DFT (LDA) predicts that a (001)-oriented surface of rutile vanadium(IV) oxide (5.6 Å thick layer) has a density of states N(E) averaged over approximately E_F ± 0.2 eV of 0.644 states/eV per atom, an electron spin polarization in an energy window around E_F of 48.11 % and a maximum site-projected spin moment of 0.958 Bohr magnetons.
DFT-PBE gives a (001)-oriented surface of rock-salt magnesium monosulfide (15.7 Å thick layer) an avg. NN distance r_NN of 2.576 Å, a film thickness (nucleus to nucleus) of 13.22 Å and a closest atom–atom distance of 2.510 Å.
PET-OMat-S (machine-learned potential) predicts that orthorhombic InGa3SbAs3 (Amm2, orthorhombic) has a formation energy of -0.20 eV atom⁻¹.
PBE+D3(BJ) gives hexagonal InGaSSe (P-6m2, hexagonal) a theoretical max. energy gap near E_F of 0.740 eV and a theoretical energy gap between occupied and unoccupied states of 0.740 eV.